Computed values

Q: What does r²SCAN give for the C-site vacancy in the interface region of SiO₂ on a 4H-SiC(11̄00) substrate (in 4H-SiC, 5.6 Å from interface 2, site coordinated by 4 Si) (remark: one site in one model; the same calculation in HSE06 missed its lab check)?
A: The +2/+1 trap level above the valence band edge of 4H-SiC is 1.13 eV, the +1/0 trap level above the valence band edge of 4H-SiC is 1.40 eV, the 0/-1 trap level above the valence band edge of 4H-SiC is 2.21 eV and the -1/-2 trap level above the valence band edge of 4H-SiC is 2.36 eV.